DFT results

Within r2SCAN, Na$_2$HgSiS$_2$Se$_2$ [C2] is found to have a calculated direct band gap of 1.830 eV.
Within LDA, ilmenite-type zinc metasilicate [R$\bar{3}$] (-2.25% uniaxial strain along [1-100]) is found to have a calculated direct band gap of 4.124 eV.
Al3As2Sb [I-4m2] (-4.5% biaxial strain in the (001) plane, other dimensions held) was studied in HSE06, where its calculated direct band gap equals 1.931 eV.
KNa$_2$POS$_3$ [Cm] (+3% biaxial strain in the (001) plane) was studied in r2SCAN, where its calculated direct band gap equals 3.582 eV.
AlB4N3P2 [Imm2] was studied in MS0, where its calculated direct band gap equals 1.681 eV.
AgHfVO$_5$ [C2/c] was studied in GW (G0W0@r2SCAN), where its calculated direct band gap equals 4.198 eV.
ordered In$_{0.4}$Ga$_{0.6}$As$_{0.8}$P$_{0.2}$ [I$\bar{4}$m2] was studied in HSE06, where its calculated direct band gap equals 0.982 eV and its reciprocal of the direction-averaged inverse hole effective mass equals 0.131 m₀.
Within revPBE0, beta-gallium mononitride is found to have a calculated direct band gap of 3.727 eV. When it is measured, the band gap is 3.3 eV (zincblende, 0 K, direct).